cubic Mg<sub>2</sub>Si, -3.6% uniaxial deformation along [001] by r2SCANh => computed band gap 0.5 eV [lab value: unstrained Mg2Si (antifluorite, Fm-3m): band gap = 0.78 eV (indirect, extrapolated to 0 K, electrical measurements)]
hexagonal La2O3 in P-3m1, +2.4% shear strain between [0001] and [11-20] by GW (G₀W₀@r2SCAN) => computed band gap 5.6 eV [lab value: unstrained La2O3 (P-3m1): band gap = 6.0 eV (indirect, approximate)]
CuCdCa in P4/nmm, tetragonal by DFT-PBEsol => resistivity at 300 K 10 μΩ cm
TaRb<sub>2</sub>Cl<sub>6</sub> in Fm-3m, cubic by r2SCAN+SOC (remark: doubtful: the average over energy may be far from the value at the Fermi level itself, and can even change the other way) => density of states within about 0.2 eV of the Fermi level 0.933 states/eV per atom